Simulation summary

YNbO4 (space group P2/c), substrate: Si(001) by r²SCAN -> misfit strain for the best simple lattice match to Si(001) 2.5 %, minimum matching area on Si(001) within 2% lattice mismatch 148 Å²
Sr2Nb2O5 (space group P-1) by r²SCAN -> net magnetic moment μ 0.0 μ_B/atom
V5Si3 (space group P6_3/mcm) by PBEsol -> formation energy from the elements -0.6 eV atom⁻¹ [expt.: V5Si3 (tetragonal, I4/mcm): formation enthalpy = -115 kcal/mol (298 K)]
Ca2CoFe2N3 (space group Immm) by r²SCAN -> V/N 13 Å³/atom
Y3RuSb6 (space group P2_1) by r2SCAN+rVV10 -> N(EF) 0.11 per eV per atom
Mn2Ga (space group I4/mmm) by r²SCAN -> theoretical density 6.85 g cm⁻³, ΔE vs. competing phases 51 meV/atom, cohesive energy 3.24 eV atom⁻¹, N(EF) 0.81 per eV per atom
ScGaO3 (space group P63/mmc), no spin by r²SCAN -> theoretical density 4.92 g cm⁻³, cohesive energy 6.04 eV atom⁻¹
MgCoC (space group P4/nmm) by r²SCAN -> formation energy from the elements 0.3 eV atom⁻¹
Ca2CrH6 (331) (space group Fm-3m) by r²SCAN -> surface energy per unit area 0.7 J/m²
Ti5VNi4 (space group P4/m), no spin by r²SCAN -> V/N 14 Å³/atom
Fe3Ru4Ga (space group Im-3m) by r²SCAN -> theoretical density 10.19 g cm⁻³, ΔE vs. competing phases 34 meV/atom, cohesive energy 5.33 eV atom⁻¹, N(EF) 0.63 per eV per atom
In2IrO5 (space group P-1), spin-unpolarized by r²SCAN -> theoretical density 8.33 g cm⁻³, cohesive energy 4.59 eV atom⁻¹, N(EF) 0.567 per eV per atom
CuFeRh2O5 (space group P-6m2) by r2SCAN+U -> E(trial's own order) − E(lowest order found, collinear or not) 19.1 meV per magnetic atom, noncollinear stabilization energy with the crystal structure held fixed 23.7 meV per magnetic atom, angle between moments on the nearest non-collinearly aligned neighbours 120 deg, energy lowering from the most stable collinear to a non-collinear spin structure 19.1 meV per magnetic atom, stabilisation energy of non-coplanar magnetic order with respect to the lowest-energy planar or collinear order 0.0 meV per magnetic atom, net magnetization μ₀M with unconstrained spin directions 0.00 T
Y2NiBi4 (space group P4/nmm) by r2SCAN+rVV10 -> V/N 26 Å³/atom
Zr3O (space group Cmmm) by r²SCAN -> K0 134 GPa
BaTcO3 (space group Pm-3m) by HSE06 -> theoretical band-gap energy 2.8 eV
K10MgSc8GeS20 (space group P2) by HSE06 -> formation energy from the elements -1.7 eV atom⁻¹
LaNbF7 (space group P21) by r2SCAN+rVV10 -> formation energy from the elements -3.8 eV atom⁻¹
PdGa2O3 (space group P3) by r²SCAN (remark: the magnetic order is undecided) -> maximum local magnetic moment 0.43 Bohr magnetons, magnetic polarization J 0.07 T, unsigned degree of spin polarisation at EF 85 %, energy of the lowest non-ferromagnetic order relative to the ferromagnetic state 0.0 meV per magnetic atom
TiCr2Ir3 (space group I4_1/amd) by r²SCAN -> maximum local magnetic moment 2.63 Bohr magnetons, magnetic polarization J 0.00 T, unsigned degree of spin polarisation at EF 0.00 %, energy of the lowest non-ferromagnetic order relative to the ferromagnetic state -128 meV per magnetic atom
NaSbF6 (space group R-3) by the RPA on formation and cohesion (on r2SCAN's orbitals) -> energy of formation from the elements within the RPA -2.63 eV atom⁻¹, E_coh (RPA) 3.64 eV atom⁻¹ [expt.: NaSbF6 (Fm-3m): formation enthalpy = -2060 kJ/mol (298 K)]
Cr5Si3 (001) (space group F222) by r²SCAN -> surface energy per unit area 1.9 J/m²
Nb2V4O9 (space group P3c1) by r²SCAN -> net magnetic moment μ 0.0 μ_B/atom
YZr2Te3 (space group C2/m) by r2SCAN+rVV10 -> V/N 26 Å³/atom